Computed values

Task: estimate the r2SCAN+rVV10 result for full-Heusler Fe2TiSn.
Answer: magnetic moment per atom 0.0 Bohr magnetons per atom

Task: estimate the r2SCAN+D4 result for the La6(NH2)2As5(001) surface [C2/m, No. 12].
Answer: specific surface energy 0.2 J/m^2

Task: estimate the DFT-r2SCAN result for NaAg3Ge2O6 [P1, No. 1].
Answer: magnetic moment per atom 0.0 Bohr magnetons per atom

Q: What does DFT-r2SCAN give for Rb3Bi7O9Se3 [P6_3, No. 173]?
A: The mass density is 5.77 g/cm3, the energy relative to competing phases is 32 meV atom⁻¹ and the E_coh is 3.54 eV per atom.

Task: estimate the DFT-r2SCAN result for Co3PtC [Pm-3m, No. 221].
Answer: average volume per atom 11 Å³ per atom

Q: What does DFT-r2SCAN give for the W7Mo(13-41) surface [R-3m, No. 166]?
A: The WF is 4.3 eV.

Task: estimate the r2SCAN+rVV10 result for NdAsS [Pnma, No. 62].
Answer: mass density 6.16 g/cm3 and electronic density of states at the Fermi level N(EF) 0.014 per eV per atom

Task: estimate the DFT-r2SCAN result for Ba2AgP [R-3m, No. 166].
Answer: mass density 4.43 g/cm3, energy relative to competing phases 100 meV atom⁻¹ and E_coh 3.37 eV per atom

Q: What does DFT-r2SCAN give for DyCoSn [Pnma, No. 62]?
A: The ΔE for the lowest-energy site swap of two unlike atoms is 1.52 eV.

Q: What does DFT-r2SCAN give for the (0001) surface of Cs2NaGdHF5 [P3m1]?
A: The specific surface energy is 0.4 J/m^2.

Q: What does DFT-HSE06 give for NaErGeO4 [Pnma, No. 62]?
A: The mass density is 5.70 g/cm3 and the energy relative to competing phases is -36 meV atom⁻¹.

Task: estimate the DFT-r2SCAN result for LuCo15Ga16 [Fm-3m, No. 225].
Answer: magnetic moment per atom 0.1 Bohr magnetons per atom

Task: estimate the r2SCAN+rVV10 result for KSr4Ti2Ta6Ru16Sn8 [I4mm, No. 107].
Answer: formation energy per atom -0.5 eV per atom

Task: estimate the DFT-r2SCAN result for Sn4Os3O14 [Pmn2_1, No. 31].
Answer: formation energy per atom -1.5 eV per atom

Q: What does DFT-PBEsol give for Hf6Pt7Ge3As4 [R3]?
A: The formation energy per atom is -0.8 eV per atom.

Task: estimate the DFT-r2SCAN result for the (102) surface of Ta4MoFe [P4/mmm].
Answer: specific surface energy 3.0 J/m^2